compound & system & functional & remark & wavenumber of the stiffest harmonic H mode [1/cm] & Bader charge of the hydrogen atom [e] \\
\hline
H_O (one H on an O site) in amorphous In-Ga-Zn oxide with In:Ga:Zn = 2:3:1 & q = +1, H–Ga = 1.62 and 2.16 Å, nearest O at 2.55 Å from H & r²SCAN & a learned potential made the glass; this method's wavenumbers just missed their lab check & 1681 & -0.48 \\
interstitial H in non-crystalline InGaZnO$_{4}$ & Ga–H–Zn bridge in charge state -1, Ga–H 1.70 Å, H–Zn 1.79 Å, min. H···O separation 2.60 Å & r²SCAN & a learned potential made the glass; this method's wavenumbers just missed their lab check & 1500 & -0.47 \\
H interstitial in amorphous In-Ga-Zn-O (In:Ga:Zn = 4:2:3) & Zn–H–In bridge in charge state -1, Zn–H 1.76 Å, H–In 1.87 Å, min. H···O separation 2.61 Å & r²SCAN & a learned potential made the glass; this method's wavenumbers just missed their lab check & 1560 & -0.45 \\
H interstitial in amorphous In-Ga-Zn-O (In:Ga:Zn = 5:1:6) & charge -1, with H bonded to Zn at 1.63 Å, Zn at 1.86 Å, In at 2.01 Å, Zn at 2.16 Å, and 2.38 Å from the nearest O & r²SCAN & a learned potential made the glass; this method's wavenumbers just missed their lab check & 1605 & -0.47 \\
H interstitial in amorphous In-Ga-Zn-O (In:Ga:Zn = 1:1:2) & Zn–H–In bridge in charge state -1, Zn–H 1.74 Å, H–In 2.04 Å, min. H···O separation 2.58 Å & r²SCAN & a learned potential made the glass; this method's wavenumbers just missed their lab check & 1283 & -0.46 \\
H interstitial in an amorphous In-Ga mixed oxide (In:Ga = 2:1 by moles of metal) & q = -1, H–In = 1.81 and 2.20 Å, nearest O at 2.55 Å from H & r²SCAN & a learned potential made the glass; this method's wavenumbers just missed their lab check & 1560 & -0.46 \\
H_O (one H on an O site) in amorphous In-Ga-Zn oxide with In:Ga:Zn = 4:1:1 & q = +1, H–In = 1.80 and 2.03 Å, nearest O at 2.66 Å from H & r²SCAN & a learned potential made the glass; this method's wavenumbers just missed their lab check & 1563 & -0.42 \\
interstitial H in amorphous In-Zn oxide (In:Zn = 1:5) & charge -1, with H bonded to Zn at 1.72 Å, Zn at 1.91 Å, and 2.48 Å from the nearest O & r²SCAN & a learned potential made the glass; this method's wavenumbers just missed their lab check & 1317 & -0.46 \\
H interstitial in an amorphous In-Zn mixed oxide (In:Zn = 1:1 by moles of metal) & q = -1, H–In = 1.95 and 1.96 Å, nearest O at 2.40 Å from H & r²SCAN & a learned potential made the glass; this method's wavenumbers just missed their lab check & 1177 & -0.44 \\
H interstitial in amorphous In-Ga-Zn-O (In:Ga:Zn = 3:2:1) & q = -1, H–In = 2.00 and 2.02 Å, nearest O at 2.69 Å from H & r²SCAN & a learned potential made the glass; this method's wavenumbers just missed their lab check & 1220 & -0.49 \\
V_O filled by one H in amorphous In-Ga-O, In:Ga = 1:5 & q = +1, H–Ga = 1.67 and 1.75 Å, nearest O at 2.66 Å from H & r²SCAN & a learned potential made the glass; this method's wavenumbers just missed their lab check & 1662 & -0.45 \\
V_O filled by one H in amorphous In-Ga-O, In:Ga = 3:1 & q = +1, μ₃-H with r(In–H) = 1.97, 2.12, 2.38 Å and shortest r(O···H) = 2.60 Å & r²SCAN & a learned potential made the glass; this method's wavenumbers just missed their lab check & 1119 & -0.51 \\
an O vacancy holding one H in amorphous In-Ga-Zn oxide (In:Ga:Zn = 1:4:1) & charge +1, with H bonded to Ga at 1.58 Å, Ga at 2.11 Å, and 2.52 Å from the nearest O & r²SCAN & a learned potential made the glass; this method's wavenumbers just missed their lab check & 1798 & -0.43 \\
an O vacancy holding one H in amorphous Ga-Zn oxide (Ga:Zn = 1:2) & charge -1, with H bonded to Zn at 1.56 Å, and 2.56 Å from the nearest O & r²SCAN & a learned potential made the glass; this method's wavenumbers just missed their lab check & 1718 & -0.42 \\
an O vacancy holding one H in amorphous In2O3 & charge +1, with H bonded to In at 1.78 Å, In at 2.25 Å, and 2.52 Å from the nearest O & r²SCAN & a learned potential made the glass; this method's wavenumbers just missed their lab check & 1534 & -0.37 \\
H interstitial in amorphous In-Ga-Zn-O (In:Ga:Zn = 2:1:1) & In–H–Zn bridge in charge state -1, In–H 1.79 Å, H–Zn 1.95 Å, min. H···O separation 2.47 Å & r²SCAN & a learned potential made the glass; this method's wavenumbers just missed their lab check & 1654 & -0.42 \\